tetragonal Ca5PdIn4 (space group P4/mmm, #123) was studied in DFT (r2SCAN), where its elastic constant C11 equals 58.4 GPa, its elastic constant C12 equals 30.7 GPa, its elastic constant C13 equals 36.0 GPa, its elastic constant C33 equals 52.0 GPa, its elastic constant C44 equals 29.0 GPa and its elastic constant C66 equals 38.0 GPa.
monoclinic MnN4H8Cl2 (space group C2/m, #12) was studied in r2SCAN+rVV10 shifted to the HSE06 gap, where its long-wavelength refractive index equals 1.68, its ε_∞ equals 2.81, its refractive index at 589 nm equals 1.69, its long-wavelength refractive-index anisotropy equals 0.089, its birefringence at a wavelength of 589 nm equals 0.095 and its Abbe number equals 58.
NbNiSe2 (space group P21/c) was studied in r2SCAN+rVV10, where its cell volume per atom equals 19 A^3/atom.
tetragonal Ca2PdZn4Ga3 (space group P-4m2, #115) was studied in DFT (r2SCAN), where its interband part of Im ε(ω) at a photon energy of 0.5 eV equals 83, its interband part of Im ε(ω) at a photon energy of 0.75 eV equals 57, its interband part of Im ε(ω) at a photon energy of 1 eV equals 33, its interband part of Im ε(ω) at a photon energy of 1.25 eV equals 25, its interband part of Im ε(ω) at a photon energy of 1.5 eV equals 23 and its interband part of Im ε(ω) at a photon energy of 2 eV equals 15.
cubic ScTaFe4 (space group F-43m, #216) was studied in DFT (r2SCAN), where its lightness (L*) equals 82, its color coordinate a* equals 0.00, its b* equals 4 and its C* equals 4.
Within DFT (r2SCAN), α-LiAlH4 is found to have an energy separation ΔE to the next valence band of 0.36 eV.
Within DFT (r2SCAN), Ga11O15N (space group P1) is found to have a zz component of the N electric-field-gradient tensor in its principal axis system of 2.69 ×10²¹ V/m², an asymmetry parameter η of the N EFG tensor of 0.28, a magnitude of C_Q(N) of 1.33 MHz and a highest nuclear quadrupole resonance frequency of nitrogen of 1.09 MHz.
Np2Tc3Ge4 (space group P21/c) was studied in DFT (r2SCAN), where its Np 6d electron count per atom (filled states) equals 2.6, its neptunium 6d band centre (filled states only, Fermi level at zero) equals -3.25 eV, its Np 5f electron count per atom (filled states) equals 4.1, its neptunium 5f band centre (filled states only, Fermi level at zero) equals -0.95 eV, its Tc 4d electron count per atom (filled states) equals 6.2 and its technetium 4d band centre (filled states only, Fermi level at zero) equals -2.33 eV.